Relaxed structures from a DFT study of C on P's site at the In core of the 90° Shockley partial in InP (F-43m)

They can include metastable forms and reference structures, such as a clean host or a free molecule. Learned potentials proposed many of the starting structures, and made any amorphous part.

The defect in the dipole's cell (CIn288P287, charge +1), relaxed in r2SCAN:
576
Lattice="20.4103 -20.5032 0.021 22.9027 20.5032 -0.0398 0 0 16.707" pbc="T T T"
In 23.619 -16.657 0.014
P 11.418 -10.663 0.023
P 28.302 -7.26 -0.002
In 8.971 -6.352 0.018
In 16.328 -6.359 0.015
In 30.704 -6.433 0.02
P 30.783 -3.867 0.006
P 37.695 -3.932 -0.002
P 8.895 -3.785 0.017
P 16.477 -3.796 0.025
In 3.971 -2.982 0.009
P 19.282 -0.448 0.036
In 1.12 0.429 0.007
In 8.301 0.426 0.042
In 21.704 0.435 -0.002
P 36.877 2.936 -0.007
P 14.919 3.031 -0.005
P 22.047 2.98 -0.012
In 17.345 3.862 0.013
In 24.468 3.862 -0.014
P 17.412 6.406 0.001
P 24.59 6.417 -0.008
P 31.88 6.362 0.038
In 19.813 7.258 -0.006
In 27.013 7.267 -0.001
In 34.304 7.255 -0.006
P 12.651 9.786 -0.015
P 19.831 9.812 0.001
P 27.056 9.83 -0.006
In 15.044 10.626 0.029
In 22.228 10.682 -0.01
In 29.476 10.692 0.008
P 22.183 13.242 -0.016
P 29.457 13.26 -0.013
In 17.394 14.024 -0.006
In 24.588 14.1 -0.021
In 19.641 17.493 -0.032
P 3.553 -0.442 0.077
In 31.861 3.782 0.111
P 15.007 13.173 0.085
In 33.186 -3.088 0.286
In 15.184 0.532 0.265
P 33.932 -0.617 0.901
P 36.005 -0.63 1.742
P 12.832 -3.674 1.946
In 11.503 0.654 1.948
In 12.697 -6.262 2.031
In 15.36 -2.634 2.046
P 30.045 -0.498 2.002
In 25.367 0.445 1.987
In 40.853 0.449 2.04
In 6.756 3.901 2.048
In 9.052 7.3 2.035
In 23.229 17.509 2.049
P 22.85 20.057 2.048
P 17.625 -17.506 2.09
In 20.035 -16.646 2.096
P 19.91 -14.092 2.093
P 27.08 -14.059 2.072
In 15.028 -13.263 2.098
In 22.316 -13.24 2.093
P 15.035 -10.682 2.093
P 22.285 -10.685 2.087
P 29.445 -10.667 2.077
In 31.86 -9.9 2.086
In 10.221 -9.751 2.115
In 17.461 -9.816 2.094
In 24.683 -9.821 2.088
P 31.847 -7.363 2.09
P 24.721 -7.266 2.082
P 10.252 -7.158 2.102
P 17.519 -7.248 2.096
In 19.948 -6.401 2.087
In 27.119 -6.42 2.082
P 27.227 -3.863 2.071
P 5.236 -3.812 2.107
P 20.093 -3.843 2.088
In 36.516 -3.143 2.101
In 22.517 -2.976 2.074
In 29.623 -3.04 2.09
In 7.659 -2.917 2.136
C 15.783 -0.43 2.105
P 22.923 -0.434 2.052
In 17.946 0.293 2.111
In 4.819 0.434 2.13
P 18.446 2.879 2.075
P 4.4 2.976 2.076
P 25.695 2.991 2.057
P 11.379 3.151 2.056
In 35.542 3.722 2.079
In 20.838 3.813 2.071
In 28.153 3.825 2.069
In 13.809 3.918 2.107
P 35.505 6.32 2.068
P 13.828 6.449 2.077
P 20.979 6.378 2.081
P 28.238 6.393 2.079
In 30.674 7.243 2.13
In 16.237 7.252 2.094
In 23.383 7.264 2.079
P 16.24 9.797 2.112
P 23.429 9.827 2.079
P 30.71 9.828 2.095
In 18.633 10.654 2.09
In 25.841 10.693 2.079
P 18.586 13.207 2.092
P 25.815 13.257 2.071
In 20.972 14.082 2.074
In 28.233 14.126 2.076
P 20.841 16.639 2.057
In 34.227 -6.541 2.22
P 7.297 -0.366 2.243
P 33.03 2.885 2.248
P 34.167 -4.003 2.408
In 32.348 0.416 2.647
P 12.402 -0.476 3.996
In 14.864 0.353 3.965
In 28.821 0.427 4.034
In 37.088 0.428 3.992
P 13.864 -7.172 4.149
P 16.417 -3.747 4.144
In 11.628 -2.951 4.083
P 26.434 -0.439 4.121
P 39.57 -0.438 4.058
In 1.149 0.434 4.149
In 21.709 0.434 4.133
P 14.947 2.935 4.132
P 36.848 2.971 4.148
In 17.327 3.834 4.145
In 39.288 3.84 4.131
In 24.478 3.85 4.143
P 10.245 6.527 4.136
P 24.445 16.65 4.142
In 19.641 17.525 4.133
P 21.23 -17.52 4.182
In 23.627 -16.66 4.187
P 16.274 -14.103 4.18
P 23.505 -14.107 4.181
In 18.694 -13.243 4.18
In 25.896 -13.247 4.178
P 11.422 -10.674 4.193
P 18.674 -10.682 4.175
P 25.852 -10.697 4.175
In 28.246 -9.864 4.171
In 13.835 -9.76 4.17
In 21.089 -9.831 4.175
P 21.141 -7.274 4.169
P 28.248 -7.325 4.173
In 30.662 -6.594 4.185
In 23.545 -6.405 4.169
In 9.03 -6.253 4.193
In 16.302 -6.32 4.154
P 30.642 -4.071 4.163
P 37.707 -3.905 4.202
P 23.686 -3.849 4.16
P 9.058 -3.643 4.201
In 3.946 -2.989 4.185
In 18.894 -2.98 4.182
In 26.089 -2.986 4.156
P 3.562 -0.444 4.17
P 19.257 -0.439 4.178
P 29.349 2.947 4.179
P 22.054 2.979 4.15
P 7.867 3.103 4.164
In 10.222 4.006 4.19
P 17.406 6.388 4.177
P 24.602 6.413 4.158
P 31.876 6.353 4.241
In 19.803 7.248 4.168
In 34.307 7.24 4.162
In 12.658 7.288 4.173
In 27.023 7.276 4.162
P 12.644 9.825 4.172
P 19.827 9.803 4.174
P 27.075 9.846 4.162
In 15.053 10.614 4.209
In 22.223 10.676 4.168
In 29.498 10.727 4.173
P 22.178 13.234 4.161
P 29.508 13.31 4.159
In 17.397 14.042 4.186
In 24.58 14.093 4.156
In 31.845 3.773 4.33
P 15.029 13.152 4.262
In 8.389 0.59 4.4
In 32.927 -3.124 4.487
P 32.249 -0.635 5.125
In 10.871 0.598 5.727
P 30.169 -0.633 5.944
P 36.125 -0.502 6.137
In 40.826 0.433 6.148
P 17.519 -7.231 6.232
P 20.11 -3.854 6.25
In 29.584 -3.128 6.236
In 22.527 -2.975 6.247
P 22.904 -0.431 6.22
In 25.322 0.459 6.225
P 18.478 2.968 6.246
P 25.671 3.002 6.242
P 11.431 3.054 6.195
In 13.832 3.84 6.227
In 20.881 3.837 6.244
In 28.115 3.852 6.238
P 13.839 6.398 6.234
In 9.051 7.302 6.243
In 23.399 7.266 6.248
P 25.805 13.242 6.243
In 20.975 14.094 6.247
In 28.219 14.102 6.241
P 20.838 16.654 6.225
In 23.227 17.523 6.227
P 22.862 20.074 6.194
P 17.6 -17.518 6.262
In 20.018 -16.66 6.268
P 19.899 -14.103 6.27
P 27.076 -14.062 6.282
In 22.308 -13.251 6.271
In 15.07 -13.219 6.268
P 15.051 -10.651 6.254
P 22.276 -10.694 6.266
P 29.445 -10.662 6.267
In 31.855 -9.877 6.287
In 10.215 -9.772 6.281
In 17.473 -9.796 6.254
In 24.673 -9.83 6.261
P 24.708 -7.277 6.261
P 31.847 -7.338 6.297
P 10.233 -7.184 6.279
In 19.951 -6.408 6.254
In 27.107 -6.446 6.263
In 12.673 -6.305 6.265
P 27.19 -3.893 6.257
P 5.205 -3.845 6.265
P 12.748 -3.72 6.271
In 36.51 -3.05 6.274
In 7.615 -2.928 6.272
In 15.261 -2.902 6.279
P 7.01 -0.432 6.316
P 15.632 -0.36 6.32
In 4.634 0.426 6.299
In 18.097 0.42 6.298
P 4.375 2.981 6.266
In 35.636 3.845 6.278
In 6.74 3.893 6.276
P 20.995 6.398 6.254
P 28.224 6.412 6.258
P 35.554 6.406 6.253
In 16.231 7.244 6.268
In 30.657 7.263 6.304
P 16.242 9.791 6.294
P 23.432 9.826 6.253
P 30.698 9.837 6.269
In 18.636 10.647 6.263
In 25.844 10.681 6.251
P 18.596 13.198 6.264
In 34.239 -6.53 6.365
P 33.215 2.94 6.429
P 34.193 -3.986 6.483
In 33.843 0.464 6.82
P 10.559 -0.45 8.06
P 26.621 -0.427 8.241
In 29.113 0.436 8.183
In 37.364 0.404 8.171
P 18.669 -10.67 8.349
P 21.136 -7.266 8.348
P 13.895 -7.231 8.328
In 16.334 -6.394 8.338
In 23.544 -6.398 8.347
P 16.482 -3.838 8.329
P 23.694 -3.836 8.339
In 18.929 -2.991 8.339
In 26.099 -2.957 8.337
In 11.275 -2.922 8.259
P 19.358 -0.457 8.324
P 39.754 -0.452 8.284
In 21.76 0.441 8.313
P 36.876 2.936 8.346
P 7.93 2.983 8.333
P 22.067 2.988 8.335
P 29.38 2.977 8.306
P 15.009 3.1 8.336
In 10.285 3.904 8.297
In 17.385 3.901 8.338
In 24.483 3.866 8.334
In 39.291 3.854 8.326
P 10.253 6.448 8.307
P 24.595 6.42 8.343
In 12.658 7.246 8.32
In 34.302 7.249 8.346
In 19.834 7.284 8.344
P 12.651 9.786 8.336
P 27.051 9.826 8.346
In 22.238 10.695 8.341
P 29.44 13.244 8.339
P 22.186 13.252 8.337
In 17.395 14.026 8.348
In 24.59 14.104 8.332
P 24.458 16.661 8.316
In 19.643 17.495 8.322
P 21.213 -17.522 8.362
In 23.607 -16.657 8.369
P 16.277 -14.09 8.362
P 23.506 -14.099 8.362
In 18.696 -13.233 8.359
In 25.887 -13.199 8.355
P 11.415 -10.671 8.375
P 25.87 -10.651 8.353
In 13.841 -9.802 8.352
In 21.087 -9.826 8.354
In 28.27 -9.806 8.351
P 28.301 -7.255 8.355
In 8.951 -6.376 8.368
In 30.705 -6.433 8.376
P 30.784 -3.866 8.361
P 37.697 -3.929 8.352
P 8.855 -3.818 8.37
In 3.966 -2.981 8.363
P 3.547 -0.441 8.424
In 1.117 0.428 8.359
In 8.176 0.411 8.406
P 17.443 6.442 8.354
P 31.877 6.359 8.39
In 27.016 7.265 8.35
P 19.843 9.833 8.354
In 15.044 10.627 8.382
In 29.471 10.681 8.36
P 15.009 13.175 8.439
In 14.545 0.588 8.491
In 31.859 3.779 8.463
In 33.187 -3.089 8.64
P 33.932 -0.616 9.255
In 12.073 0.597 9.809
P 36.005 -0.629 10.096
P 12.755 -3.72 10.284
In 25.386 0.448 10.335
P 17.624 -17.506 10.445
P 19.907 -14.089 10.448
P 27.081 -14.062 10.426
In 22.314 -13.24 10.449
P 15.034 -10.687 10.447
P 22.282 -10.684 10.441
P 29.447 -10.671 10.43
In 31.862 -9.905 10.441
In 17.462 -9.826 10.444
In 24.679 -9.817 10.442
P 31.848 -7.367 10.445
P 17.517 -7.26 10.441
P 24.717 -7.262 10.436
In 19.945 -6.412 10.438
In 27.115 -6.414 10.437
In 12.674 -6.303 10.383
P 20.102 -3.851 10.435
P 27.225 -3.857 10.425
In 22.525 -2.97 10.425
In 29.622 -3.039 10.444
In 15.28 -2.933 10.397
P 30.036 -0.495 10.355
P 15.905 -0.443 10.427
P 22.948 -0.43 10.392
In 18.278 0.425 10.436
In 40.859 0.449 10.398
P 4.388 2.974 10.43
P 11.428 3.036 10.374
P 18.508 2.98 10.428
P 25.7 2.995 10.413
In 35.54 3.719 10.433
In 28.156 3.825 10.424
In 6.747 3.895 10.393
In 13.785 3.947 10.388
In 20.901 3.854 10.429
P 35.503 6.317 10.422
P 21.004 6.41 10.434
P 28.238 6.392 10.434
P 13.843 6.476 10.432
In 9.057 7.295 10.382
In 16.249 7.265 10.441
In 23.404 7.281 10.434
P 23.436 9.84 10.433
P 30.704 9.819 10.449
In 18.638 10.664 10.444
In 25.847 10.697 10.434
P 18.589 13.216 10.446
P 25.813 13.259 10.425
In 20.975 14.088 10.429
In 28.229 14.123 10.431
P 20.843 16.644 10.412
In 23.231 17.512 10.406
P 22.86 20.061 10.411
In 20.033 -16.644 10.453
In 15.026 -13.267 10.452
In 10.214 -9.768 10.468
P 10.233 -7.181 10.454
P 5.226 -3.819 10.462
In 36.516 -3.142 10.455
In 7.649 -2.926 10.496
In 4.785 0.43 10.497
In 30.672 7.237 10.484
P 16.247 9.809 10.466
In 34.228 -6.542 10.574
P 7.242 -0.385 10.623
P 33.026 2.884 10.602
P 34.168 -4.003 10.762
In 32.343 0.415 10.998
P 12.338 -0.421 12.206
In 37.088 0.428 12.346
In 11.649 -2.89 12.445
P 39.57 -0.437 12.412
In 28.817 0.428 12.393
In 10.251 3.965 12.448
P 21.23 -17.519 12.54
In 23.628 -16.661 12.544
P 16.273 -14.102 12.535
P 23.505 -14.108 12.537
In 18.692 -13.24 12.536
In 25.896 -13.247 12.528
P 11.418 -10.68 12.549
P 18.67 -10.678 12.535
P 25.852 -10.697 12.528
In 28.246 -9.865 12.522
In 13.832 -9.769 12.526
In 21.087 -9.831 12.53
P 21.137 -7.273 12.525
P 28.247 -7.325 12.525
P 13.861 -7.183 12.505
In 30.662 -6.595 12.537
In 16.315 -6.377 12.527
In 23.541 -6.401 12.524
In 9.034 -6.247 12.545
P 30.641 -4.071 12.516
P 16.438 -3.814 12.521
P 23.685 -3.844 12.515
P 9.075 -3.638 12.549
In 3.948 -2.991 12.542
In 18.907 -2.986 12.519
In 26.089 -2.981 12.512
P 19.388 -0.455 12.542
P 26.427 -0.433 12.486
In 1.156 0.434 12.52
In 14.726 0.417 12.503
In 21.81 0.437 12.514
P 29.348 2.947 12.536
P 14.933 2.976 12.457
P 22.076 2.989 12.518
P 36.848 2.971 12.503
P 7.877 3.095 12.501
In 17.324 3.835 12.507
In 39.288 3.84 12.486
In 24.496 3.859 12.507
P 17.41 6.39 12.527
P 24.61 6.42 12.517
P 10.253 6.497 12.472
In 34.306 7.235 12.518
In 12.658 7.28 12.524
In 19.806 7.252 12.521
In 27.03 7.281 12.519
P 12.645 9.818 12.53
P 19.829 9.807 12.527
P 27.078 9.85 12.518
In 22.225 10.679 12.522
In 29.501 10.73 12.528
P 22.179 13.237 12.517
P 29.511 13.313 12.512
In 17.397 14.042 12.541
In 24.581 14.094 12.512
P 24.447 16.651 12.498
In 19.642 17.526 12.488
P 37.707 -3.905 12.557
P 3.572 -0.443 12.56
P 31.874 6.351 12.597
In 15.053 10.612 12.563
P 15.029 13.15 12.617
In 31.843 3.771 12.686
In 32.926 -3.124 12.841
In 8.355 0.58 12.751
P 32.247 -0.635 13.478
In 10.871 0.646 13.971
P 30.168 -0.633 14.3
P 36.122 -0.503 14.49
In 40.824 0.434 14.504
P 11.413 3.079 14.524
In 13.809 3.836 14.543
P 17.602 -17.517 14.618
In 20.019 -16.659 14.625
P 19.899 -14.101 14.626
P 27.082 -14.064 14.631
In 22.308 -13.25 14.624
In 15.069 -13.218 14.624
P 22.275 -10.692 14.621
P 29.448 -10.671 14.613
P 15.051 -10.65 14.612
In 31.855 -9.878 14.64
In 10.216 -9.768 14.636
In 17.474 -9.798 14.623
In 24.673 -9.829 14.613
P 24.706 -7.276 14.613
P 10.235 -7.179 14.632
P 17.519 -7.233 14.622
In 19.951 -6.408 14.613
In 27.107 -6.446 14.615
In 12.673 -6.3 14.616
P 20.112 -3.853 14.599
P 27.188 -3.893 14.611
P 5.216 -3.844 14.621
P 12.746 -3.711 14.629
In 29.583 -3.128 14.59
In 36.508 -3.05 14.628
In 15.267 -2.969 14.645
In 22.531 -2.974 14.606
In 7.633 -2.944 14.619
P 22.916 -0.431 14.632
In 18.199 0.41 14.614
In 25.332 0.461 14.606
P 4.39 2.981 14.619
P 18.462 2.968 14.611
P 25.675 3.003 14.608
In 20.874 3.838 14.603
In 35.635 3.845 14.633
In 6.756 3.893 14.612
In 28.118 3.854 14.598
P 13.84 6.39 14.598
P 20.991 6.397 14.609
P 28.226 6.415 14.616
P 35.554 6.406 14.609
In 16.23 7.24 14.616
In 9.058 7.291 14.572
In 23.397 7.266 14.604
P 16.241 9.787 14.649
P 23.432 9.826 14.608
P 30.7 9.841 14.624
In 18.635 10.643 14.617
In 25.844 10.682 14.606
P 18.595 13.195 14.619
P 25.809 13.243 14.598
In 20.974 14.091 14.602
In 28.224 14.103 14.596
P 20.838 16.651 14.58
In 23.227 17.521 14.583
P 22.858 20.072 14.554
P 31.846 -7.339 14.65
In 34.238 -6.53 14.719
P 7.06 -0.443 14.719
P 15.726 -0.429 14.69
In 4.671 0.428 14.682
In 30.658 7.266 14.661
P 34.191 -3.987 14.837
P 33.215 2.94 14.784
In 33.841 0.464 15.173
P 10.833 -0.36 16.462
In 29.118 0.436 16.543
In 37.361 0.404 16.523
P 39.748 -0.454 16.635
P 26.629 -0.431 16.612
In 10.264 3.936 16.61
P 21.223 -17.52 16.714
P 16.278 -14.089 16.716
P 23.509 -14.099 16.713
In 18.697 -13.233 16.715
In 25.89 -13.2 16.704
P 18.672 -10.671 16.711
P 25.872 -10.653 16.703
In 13.843 -9.79 16.708
In 21.088 -9.823 16.709
In 28.272 -9.812 16.698
P 21.138 -7.264 16.706
P 13.897 -7.217 16.683
In 23.546 -6.399 16.703
P 23.694 -3.839 16.698
In 18.932 -2.989 16.683
In 26.099 -2.96 16.694
In 11.331 -2.906 16.67
P 7.935 2.984 16.686
P 29.384 2.977 16.663
In 39.291 3.855 16.679
P 10.25 6.468 16.66
In 12.658 7.248 16.675
P 24.462 16.659 16.669
